First-principles data

compound	space group	system	theory	result
cubic RuPtCuAl	F-43m	-	MACE-MPA-0 (machine-learned potential)	elastic modulus C11 152.5 GPa; elastic modulus C12 195.4 GPa; elastic modulus C44 70.79 GPa
TaPd	P4/nmm	-1% uniaxial strain along [100]	r2SCAN	V/N 16.4 Å^3/atom
orthorhombic Eu2SnSeTe2	Immm	-	PBEsol	maximum spin magnetic moment on a single atom 6.595 Bohr magnetons
YbCo2Ga2	I4/mmm	-3% biaxial strain in the (001) plane	LDA	electronic DOS in a window of about ±0.2 eV centered on the Fermi energy 0.747 states/eV per atom; total energy per atom referenced to zero strain 3.573 meV/atom; mean biaxial stress (tension positive) -1.473 GPa